Simulation summary

* Ru, H hopping between interstitial positions, path: the lowest for long-range travel along one line: DFT-PBEsol (remark: a rival form or path lies close; this method missed its lab check) migration barrier at a hydrostatic volume change of -1.5% 0.633 eV, migration barrier at a hydrostatic volume change of +1.5% 0.566 eV, migration barrier at -2% biaxial strain in the (001) plane 0.769 eV, migration barrier at +2% biaxial strain in the (001) plane 0.452 eV, migration barrier at -1% strain under uniaxial stress along [100] 0.627 eV, migration barrier at +1% strain under uniaxial stress along [100] 0.569 eV